Computed values

formula  functional  remark  energy of reaction with all species adsorbed separately [eV]
Si<sub>2</sub>H<sub>6</sub>(a) → 2 SiH<sub>3</sub>(a) over the Co/Si-terminated CoSi(100) facet  r2SCAN+rVV10//rev-vdW-DF2  not checked against measurements; the slab's lower magnetic state isn't used  -0.35